First-principles data

At the TASK level, interstitial-type C defect near the boundary of non-crystalline Al2O3 on non-crystalline InGaZn4O7 (defect bonded to 1 Al and 2 O at q = +2 and to 2 Al and 1 O at q = 0, located in amorphous Al2O3 2.0 Å from interface 2) (remark: one site in one model; a metastable level in HSE06; not converged with the cell's size; the same calculation in HSE06 missed its lab check) shows a +1/0 trap level above the valence band edge of amorphous InGaZn4O7 of 2.00 eV.